Computed values

Ba₂Mg₄GaGe₃ (space group P-4m2) / DFT (r2SCAN) / ρλ product along the least favorable axis 100 ×10⁻¹⁶ Ω m²
Sc₈C₃NS₃ (space group R-3m) / DFT (r2SCAN) / average QTAIM atomic volume of Sc 10.9 Å3 / average QTAIM atomic volume of C 18.3 Å3 / average QTAIM atomic volume of N 15.7 Å3 / average QTAIM atomic volume of S 23.9 Å3
V₂FeB₂ (space group Immm) / DFT (r2SCAN) / ħω_p (intraband, unscreened) 3.99 eV / smallest principal Drude plasma energy ħω_p 3.87 eV / lowest plasmon frequency 23.08 eV / solar-weighted absorptance of an optically thick sample 41 % / light transmittance τv of a 10 nm layer 21 % / width of the hyperbolic region 0.00 eV
ZrWRh6 (space group P4/mmm) / DFT (r2SCAN) / average net Bader charge per Zr atom 1.75 e / average net Bader charge per W atom 1.12 e / average net Bader charge per Rh atom -0.48 e
Rb₃NaMn₂Br₈ (space group P-3m1) / r²SCAN+U+rVV10 / ΔEf -1.61 eV per atom
SrPtAl3 (space group Pnma) / DFT (r2SCAN) / Re(ε) at 633 nm -1.3 / optical dielectric constant (imaginary part, 633 nm) 17
LaRh₂Bi₃ (space group Pmc2₁) / DFT (r2SCAN) / number of electrons in occupied 5d states per La atom 2.2 / mean energy of the filled lanthanum 5d states measured from the Fermi level -2.45 eV / number of electrons in occupied 4f states per La atom 0.2 / mean energy of the filled lanthanum 4f states measured from the Fermi level -1.76 eV / number of electrons in occupied 4d states per Rh atom 8.5 / mean energy of the filled rhodium 4d states measured from the Fermi level -2.14 eV
Rb₃ErTm₂Te₆ (space group C2/m) / r²SCAN+rVV10 (remark: 4f levels left out) / hull distance 0.0 meV atom⁻¹ / density 5.89 g/cm³